Crystal	Space group	System	Method	Remark	Result
monoclinic Mn2Cl2BrI	Cm, no. 8	Mn-site In (next to 3 Br and 3 Cl), sublattice concentration 1/8	SOGGA	doubtful: it includes the strain energy of another functional's geometry	ΔE_sub 0.46 eV
SrHfZr2N4	R3m	neutral Sr vacancy, 32-atom cell, from the pure elements	DFT (PBEsol)	-	formation energy E_f 1.60 eV
tetragonal BaPtGaSn2	I4mm, no. 107	-	DFT-LDA	-	electronic density of states near the Fermi level (within about 0.4 eV) 0.354 states/eV per atom
tetragonal La14AlSn	P4/mmm, no. 123	neutral interstitial He atom, supercell size: 32 atoms, reference: pure elements	SevenNet-l3i5 (machine-learned potential)	-	formation energy E_f -0.06 eV
tetragonal HfGeO4	P-42_1m, no. 113	Ge-site Ga, sublattice concentration 1/4	PET-MAD-S 1.6+D3(BJ) (machine-learned potential)	-	ΔE_sub 1.18 eV
monoclinic Ni2CuBi4	P2_1/m, no. 11	Cu-site Au, sublattice concentration 1/4	hybrid DFT (HSE06)	-	electronic density of states near the Fermi level (within about 0.4 eV) 0.282 states/eV per atom
PbF3	Fm-3m	-	PET-MAD-S 1.6 (machine-learned potential)	-	heat of formation -2.30 eV atom⁻¹
Ag2HgGeTe4	I-42m	-	PET-OMAD-S+D3(BJ) (machine-learned potential)	without LO-TO splitting	highest optical phonon frequency at Γ 224 cm^-1
orthorhombic Sr2MgAu4In3	C222, no. 21	Au-site Li (site 1 of 3), sublattice concentration 1/12	DFT (PBEsol)	-	electronic density of states near the Fermi level (within about 0.4 eV) 0.501 states/eV per atom
rhombohedral Ti6GaC	R-3, no. 148	(11-20) facet, 11.6 Å slab	HISS	doubtful: it includes the strain energy of another functional's geometry	surface energy per unit area 2.33 J m⁻²
Si5C	P2/m	Ga substituting for Si (site 3 of 5), 1 in 20	MACE-MPA-0 (machine-learned potential)	-	ΔE_sub 0.17 eV
trigonal Ni3AuInBi	P3m1, no. 156	-	r2SCAN+rVV10	-	heat of formation 0.07 eV atom⁻¹
Hf2ZrPd4Si4	C2/m	neutral Pd interstitial, 33-atom cell, from the pure elements	DFT (r2SCAN)	-	formation energy E_f 2.49 eV
rhombohedral Ir2CoAl4	R-3m, no. 166	-	SevenNet-l3i5 (machine-learned potential)	-	volume per atom 14.7 Å³/atom
Mg3HfTi2N6	C2/m	(010) surface, 13.8 Å film	hybrid DFT (HSE06)	-	average distance from each atom to its closest neighbor 2.045 Å; distance between the top and bottom atomic planes of the slab 12.29 Å; minimum atomic pair distance r_min 1.936 Å
monoclinic Se8Te3O	C2, no. 5	-	rev-vdW-DF2	-	D_calc 5.289 g cm⁻³; average distance from each atom to its closest neighbor 2.374 Å; lattice parameter a 10.22 Å; b-axis lattice constant 8.595 Å; lattice parameter c 7.365 Å; lattice angle β of the conventional cell 90.07 °
monoclinic CaV2O5	P2_1/m, no. 11	Ca-site Lu, sublattice concentration 1/4	r2SCAN+D3(BJ)	doubtful	cell spin magnetic moment 0.003 μB; largest single-site spin moment (m_max) 0.963 μB
hexagonal Sc3O	P6_322, no. 182	neutral interstitial N atom, supercell of 24 atoms	hybrid DFT (HSE06)	-	electronic density of states near the Fermi level (within about 0.4 eV) 0.745 states/eV per atom
rhombohedral SrCaNiZn	R3m, no. 160	-	MACE-MPA-0 (machine-learned potential)	without LO-TO splitting	highest optical phonon frequency at Γ 191 cm^-1
monoclinic Ga4Al4N7P	Cm, no. 8	neutral N-site vacancy (site 7 of 7), supercell size: 32 atoms, reference: pure elements	SevenNet-0 (machine-learned potential)	-	formation energy E_f 5.28 eV
rhombohedral Ga7PAs6	R3m, no. 160	neutral interstitial O atom, supercell of 42 atoms	B3LYP	-	calculated largest gap near EF 1.716 eV; calculated ε(lowest unoccupied) − ε(highest occupied) 1.716 eV
monoclinic Zr2TaTe6	C2/m, no. 12	-	r2SCAN+D3(BJ)	-	lattice parameter a 15.14 Å; b-axis lattice constant 3.868 Å; lattice parameter c 9.533 Å; D_calc 7.095 g cm⁻³; average distance from each atom to its closest neighbor 2.847 Å; lattice angle β of the conventional cell 108.8 °
monoclinic NbNO	C2/m, no. 12	-	DFT-LDA	-	heat of formation -2.20 eV atom⁻¹
Ga2AlAs3	P31m	(10-10) surface, 12.0 Å film	GAM	-	E_vac − E_CBM 3.66 eV